Calculated properties

Nb3Ir (Pm-3n), neutral Ir vacancy, 32-atom cell, Nb-rich
functional: SevenNet-l3i5 (machine-learned potential)
energy of formation: 2.17 eV

chromium(III) fluoride (R-3c), neutral native Cr interstitial (Cr_i), 32-atom supercell, F-rich conditions
functional: DFT-PBEsol
energy of formation: 13.82 eV

Ba3CaZr4O12 (P-42m)
functional: DFT-r2SCAN
electron effective mass m*: 0.70 m₀

Zn2Sn3O8 (P63mc), P-on-O substitution (P_O) (next to 3 Sn), sublattice concentration 1/16
functional: DFT-r2SCAN
unit-cell parameter a: 6.305 angstrom
unit-cell parameter c: 9.453 angstrom
average bond length at the dopant site (3 nearest neighbors): 2.508 angstrom
volumetric strain based on volume per atom: 2.871 %

In4GaAs4Sb (R3m), (11-20) slab, 6.5 Å slab
functional: LAK
electron affinity: 4.41 eV

Al5GaN6, (10-10) film, about 9 Å thick ({11-20} on the underlying hexagonal axes), with Sc for the outermost Al
functional: DFT-PBEsol
⟨dNN⟩: 1.920 angstrom
thickness between the outermost atoms: 8.209 angstrom
shortest interatomic distance between a substituted site and the remainder of the film: 2.020 angstrom

ZrTiGeSi3 (C2), (100) surface, 8.7 Å film
functional: DFT (LDA)
electron work function: 4.25 eV

Li2GaAlO4 (C2/m)
functional: DFT-r2SCAN
electron effective mass m*: 0.48 m₀